HSE06 gives BaSn3S4 (space group Cmmm) (on the lattice of BaPb3S4) a calculated band gap of 0.59 eV.

r2SCAN predicts that Pt7Pd2 (space group #189) has a volume of 15.4 Å^3/atom.

PET-OMat-S (machine-learned potential) gives MgZrPdHg (space group F-43m) (remark: without LO-TO splitting) a top zone-centre optical mode of 223 1/cm.

PBEsol gives NpH3 (space group #164) (+3.6% biaxial strain in the (0001) plane) a relative change in the (0001) interplanar spacing of -0.946 %.

LDA predicts that WMo3S4Te4 (space group P-6m2) (remark: doubtful: it includes the strain energy of another functional's geometry) has a ΔH_f of -0.61 eV/atom.

r2SCAN gives CdSr2RhO5 (space group Immm) (-2.25% biaxial strain in the (001) plane) a longest Cd bond length in the first coordination shell of 2.895 Å and a relative change in the (001) interplanar spacing of 1.213 %.

PBEsol predicts that Co2PtNi (space group #38) (-1.5% biaxial strain in the (100) plane) (remark: doubtful: the average over energy may be far from the value at the Fermi level itself, and can even change the other way) has a mean density of states in a window of roughly ±0.2 eV centred on E_F of 0.970 states/eV per atom and a spin polarisation of the electronic states near the Fermi level of -67.55 %.

HSE06+D3 gives CO2 (space group #60) (at 4 GPa) a cell parameter a of 4.467 Å, a unit-cell edge length b of 5.874 Å, a unit-cell parameter c of 5.465 Å, a density ρ of 2.038 g cm⁻³, a ⟨d_NN⟩ of 1.160 Å and a minimum first-shell distance around C of 1.160 Å. Experimentally, CO2 (solid, Pa-3) at ambient pressure has a density of 1522 kg/m³, or 1.522 g/cm³ (213 K).

HISS gives Ta4Mn (space group #87) (remark: without LO-TO splitting) a top zone-centre optical mode of 275 1/cm.

SevenNet-l3i5 (machine-learned potential) predicts that Zr12AlGaO2 (space group R-3) (+0.5% biaxial strain in the (0001) plane) has a volume of 20.2 Å^3/atom.

HSE06 gives Ni2In3 (space group #164) (+1.5% uniaxial strain along [11-20]) a mean density of states in a window of roughly ±0.2 eV centred on E_F of 0.263 states/eV per atom.

r2SCAN gives Ni2SiO4 (space group Fd-3m) (-1.5% uniaxial strain along [111], other dimensions held) an electron band mass of 1.50 m₀.

PBEsol gives Ti2Mo5Co (space group #47) (+3% uniaxial strain along [100], other dimensions held) a mean density of states in a window of roughly ±0.2 eV centred on E_F of 0.797 states/eV per atom, a spin polarisation of the electronic states near the Fermi level of 10.38 %, a largest atomic spin magnetic moment of 0.936 μ_B, a strain energy of 14.58 meV atom⁻¹ and an applied uniaxial stress (σ > 0 for tension) of 10.18 GPa.

PBEsol predicts that SrNiO2 (space group #63) has a mean density of states in a window of roughly ±0.2 eV centred on E_F of 0.689 states/eV per atom, a spin polarisation of the electronic states near the Fermi level of -43.02 % and a largest atomic spin magnetic moment of 1.169 μ_B.

HISS predicts that C8H9NOS (space group #2) (at 4.5 GPa) (remark: doubtful) has an electron band mass of 2.10 m₀.

PET-OMat-S (machine-learned potential) predicts that Hf8Zn (space group I4/mmm) (remark: without LO-TO splitting) has a top zone-centre optical mode of 139 1/cm.

SCAN+rVV10 gives Zr4NO (space group #109) (-3% uniaxial strain along [001]) (remark: doubtful: the average over energy may be far from the value at the Fermi level itself, and can even change the other way) a mean density of states in a window of roughly ±0.4 eV centred on E_F of 0.469 states/eV per atom.

LAK gives PdGe (space group F-43m) (remark: doubtful: it includes the strain energy of another functional's geometry) a ΔH_f of 0.05 eV/atom.

RPA@r2SCAN predicts that CrRu3 (space group #25) has a ΔH_f of 0.00 eV/atom.

r2SCAN predicts that PbRuO3 (space group #62) (at 6 GPa) has a mean density of states in a window of roughly ±0.4 eV centred on E_F of 0.351 states/eV per atom, a spin polarisation of the electronic states near the Fermi level of -60.08 % and a largest atomic spin magnetic moment of 1.187 μ_B.

HISS predicts that Sr2ZrPd3Sb4 (space group #115) has a volume of 24.4 Å^3/atom.

SevenNet-0 (machine-learned potential) gives NbO (space group P4/nmm) (remark: doubtful: the cell is unstable against strain in DFT) an elastic stiffness constant C44 of 29.02 GPa, a ν_H of 0.400, a longitudinal wave velocity of the polycrystalline aggregate of 5.812 km s⁻¹, a polycrystalline transverse sound velocity of 2.370 km s⁻¹ and a θ_D from the mean sound velocity of 355.2 K. In experiments on NbO (ordered defect NaCl, Pm-3m), the Debye temperature is 657 K (calorimetric, extrapolated to 0 K).

LDA gives LaNi4Si (space group #65) a mean density of states in a window of roughly ±0.2 eV centred on E_F of 0.616 states/eV per atom.

SCAN gives BaIn2Te4 (space group #97) a calculated band gap of 1.17 eV.